1. Hf<sub>2</sub>Sn<sub>2</sub>S<sub>5</sub>O<sub>3</sub> (Cm, monoclinic): DFT (PBE) formation energy per atom -1.38 eV per atom